Calculated properties

compound & symmetry & functional & remark & surface energy per unit area [J/m²] \\
\hline
orthorhombic TiZrHfSi4SbSe (001) surface & Pmm2 & DFT (r2SCAN) & - & 0.14 \\
tetragonal TiCd14Te16 (001) surface & P-42m & r2SCAN+rVV10 & may be polar & 0.75 \\